We ran rVV10 on ZrOHI (R-3m, no. 166) (at 4 GPa) and found that its lowest ω_opt(Γ) (< 0 if imaginary) is 60.63 1/cm.

We ran r²SCAN on AgLa2LiO2Se2 (P-4m2, no. 115) and found that its lowest ω_opt(Γ) (< 0 if imaginary) is 53.42 1/cm, its mean electronic dielectric constant ε_∞ is 5.971 and its polarization-averaged long-wavelength refractive index is 2.443.

When Ga3CuP2Se2 (P-4m2, no. 115) is calculated with AM05, the lowest ω_opt(Γ) (< 0 if imaginary) is 56.21 1/cm.

When Ge3Si7 (Imm2) (-0.5% uniaxial strain along [010]) is calculated with HSE, the lowest ω_opt(Γ) (< 0 if imaginary) is 84.68 1/cm.

When ZnInGaSe4 (zinc indium gallium selenide) (I-4, no. 82) is calculated with BEEF-vdW, the lowest ω_opt(Γ) (< 0 if imaginary) is 64.44 1/cm.

When ordered Cd0.5Zn0.5Te (Pmm2, no. 25) ((001) in-plane biaxial strain of +2%) is calculated with r²SCAN, the lowest ω_opt(Γ) (< 0 if imaginary) is 29.20 1/cm.

We ran HSE on intermetallic CuNiZn2 (P4/mmm, no. 123) and found that its lowest ω_opt(Γ) (< 0 if imaginary) is 135.1 1/cm.

We ran r²SCAN on TiCdCu2STe3 (Cm, no. 8) and found that its lowest ω_opt(Γ) (< 0 if imaginary) is 46.98 1/cm.

We ran rVV10 on GaSF (R3m) (at 4 GPa) and found that its lowest ω_opt(Γ) (< 0 if imaginary) is 115.3 1/cm.

We ran r²SCAN on Sn2Ge5C (Cmm2) (+1.6% biaxial strain in the (100) plane) and found that its lowest ω_opt(Γ) (< 0 if imaginary) is 69.09 1/cm.

We ran LDA on Cu5Ge (R32) and found that its lowest ω_opt(Γ) (< 0 if imaginary) is 117.9 1/cm.

When TlScF6 (R-3) (+3.6% uniaxial strain along [0001], other dimensions held) is calculated with GGA-PBEsol, the lowest ω_opt(Γ) (< 0 if imaginary) is 69.73 1/cm, the mean electronic dielectric constant ε_∞ is 2.502, the polarization-averaged long-wavelength refractive index is 1.582 and the optical anisotropy Δn (n_e − n_o) is 0.037.

When H2HgF4 (C2/m, no. 12) (at 6 GPa) is calculated with HSE06+D3, the lowest ω_opt(Γ) (< 0 if imaginary) is 114.1 1/cm.

When Zn3STe2 (P63mc, no. 186) is calculated with r²SCAN, the lowest ω_opt(Γ) (< 0 if imaginary) is 28.20 1/cm, the direction-averaged lattice contribution to the thermal conductivity at 300 K is 6.802 W/(m K), the lattice thermal conductivity perpendicular to the c axis at 300 K is 7.146 W/(m K), the κ_L,c(300 K) is 6.115 W/(m K) and the average κ_L at 300 K (isotopically pure) is 6.985 W/(m K).

We ran HSE on intermetallic TiPd2 (I4/mmm, no. 139) (+3% strain along [100], no Poisson relaxation) and found that its lowest ω_opt(Γ) (< 0 if imaginary) is 126.1 1/cm.

We ran HSE on intermetallic Sr2RuGa (R3m, no. 160) and found that its lowest ω_opt(Γ) (< 0 if imaginary) is 70.92 1/cm.

We ran GGA-PBEsol on intermetallic Sc2IrAg (P4/mmm, no. 123) and found that its lowest ω_opt(Γ) (< 0 if imaginary) is 87.99 1/cm, its 300 K lattice-scattering resistivity in the basal plane is 22.67 μΩ cm, its phonon contribution to the c-axis resistivity at 300 K is 13.94 μΩ cm, its electron-phonon coupling constant λ is 0.322 and its electron mean free path at 300 K is 6.934 nm.

We ran HSE on AlNaNH (P63mc, no. 186) and found that its lowest ω_opt(Γ) (< 0 if imaginary) is 104.0 1/cm.

When ordered Zr0.5Ti0.5Te2 (P2/m, no. 10) (uniaxial strain ε = -3% along [001]) is calculated with r2SCAN+D3(BJ), the lowest ω_opt(Γ) (< 0 if imaginary) is 80.44 1/cm.

When MgSe (magnesium selenide) (R3m, no. 160) is calculated with GGA-PBEsol, the lowest ω_opt(Γ) (< 0 if imaginary) is 47.42 1/cm, the direction-averaged lattice contribution to the thermal conductivity at 300 K is 14.23 W/(m K), the lattice thermal conductivity perpendicular to the c axis at 300 K is 14.44 W/(m K), the κ_L,c(300 K) is 13.80 W/(m K) and the average κ_L at 300 K (isotopically pure) is 15.16 W/(m K).

We ran LDA+SOC on Fr2NaH3 (francium sodium hydride) (I4/mmm, no. 139) and found that its lowest ω_opt(Γ) (< 0 if imaginary) is -280.9 1/cm.

We ran r²SCAN on intermetallic WPtAg (P4/nmm, no. 129) ((001) in-plane biaxial strain of +1.2%) and found that its lowest ω_opt(Γ) (< 0 if imaginary) is 32.58 1/cm.

We ran MACE-MPA-0 (machine-learned potential) on CoCaS2O8 (C2/m, no. 12) and found that its lowest ω_opt(Γ) (< 0 if imaginary) is 43.31 1/cm.

We ran PET-OMAD-S (machine-learned potential) on ordered WSi0.75Ge1.25 (Imm2, no. 44) (at 15 GPa) and found that its lowest ω_opt(Γ) (< 0 if imaginary) is 148.9 1/cm.